Computed values

According to G0W0 from r²SCAN, Cd2ZnS3 (Imm2) (start: r²SCAN, carriers: holes) has a G₀W₀ quasiparticle hole mass in the direction of smallest mass of 0.42 m_0, a G0W0 hole effective mass along the heaviest direction of 1.84 m_0, a hole DOS effective mass (G0W0) of 1.06 m_0, an assured hole density-of-states effective mass (G0W0) of 1.06 m_0, a p-type Fermi surface complexity factor Nv*K* from G0W0 of 1.7 and an assured Fermi surface complexity factor for holes from G0W0 of 1.7. According to a thermal average over PBEsol's bands (fitted to HSE06's), As4 S5 (P21/m, #11) has a hole conductivity effective mass (HSE06 bands) of 1.870 m_0.